{"compound": "InBiO2(10-10) surface", "space_group": "P63/mmc, #194", "system": "film thickness 8.7 Å", "method": "DFT-HSE06", "density of states within about 0.2 eV of the Fermi level [states/eV per atom]": 0.130}